Calculated properties

At the r²SCAN level, the (112̄0) AlGaP₂ surface [P3m1, no. 156] (5.8 Å film) shows an electron affinity χ of 4.54 eV. According to WC, the (11-20) surface of Ga2AlN3 [P3m1] (8.0 Å film) has an electron affinity χ of 3.92 eV.